First-principles data

According to r2SCAN meta-GGA, the cesium rubidium hafnium chloride CsRbHfCl6 in F-43m has an enthalpy of formation of -2.3 eV/atom. According to DFT (PBEsol), Cd2Zn3S3Te2 in R3m has an enthalpy of formation of -0.5 eV/atom. At the PET-OMat-S (machine-learned potential) level, Al2CrN3 in C2/m shows an enthalpy of formation of -1.0 eV/atom. At the r2SCAN meta-GGA level, intermetallic RhCuAl in P-3m1 shows an enthalpy of formation of -0.6 eV/atom. At the PET-MAD-S 1.6+D3(BJ) (machine-learned potential) level, Sb2S2Se in R-3m shows an enthalpy of formation of -0.3 eV/atom. At the AM05 level, the cadmium iron copper oxide Cd3FeCu2O6 in C2/m shows an enthalpy of formation of -0.8 eV/atom. At the DFT (PBEsol) level, Al3GaN2AsSb in Pmm2 shows an enthalpy of formation of -0.4 eV/atom. According to r2SCAN+SOC, intermetallic HfTiNbSn in P4mm has an enthalpy of formation of -0.3 eV/atom.